{"formula": "CdIn4As4Se", "sg": "R3m", "case": "wavelength: 1550", "xc": "HSE06 with independent particles, at long wavelengths", "HSE06 independent-particle refractive index in the long-wavelength limit": 3.03, "Δn(ω→0) (IPA on HSE06 bands)": 0.001}
{"formula": "Ruddlesden-Popper Ba2ZrO4", "sg": "I4/mmm", "case": "wavelength: 200", "xc": "HSE06 with independent particles, at long wavelengths", "HSE06 independent-particle refractive index in the long-wavelength limit": 1.95, "Δn(ω→0) (IPA on HSE06 bands)": 0.043}
{"formula": "Zr3GeO8", "sg": "I-42m", "case": "wavelength: 589", "xc": "HSE06 with independent particles, at long wavelengths", "HSE06 independent-particle refractive index in the long-wavelength limit": 2.05, "Δn(ω→0) (IPA on HSE06 bands)": 0.062}
{"formula": "Ba3Sc4O9", "sg": "R-3m", "case": "wavelength: 589", "xc": "HSE06 with independent particles, at long wavelengths", "HSE06 independent-particle refractive index in the long-wavelength limit": 1.97, "Δn(ω→0) (IPA on HSE06 bands)": 0.050}
{"formula": "MgGa2GeN4", "sg": "Pmn21", "case": "wavelength: 589", "xc": "HSE06 with independent particles, at long wavelengths", "HSE06 independent-particle refractive index in the long-wavelength limit": 2.12, "Δn(ω→0) (IPA on HSE06 bands)": 0.018}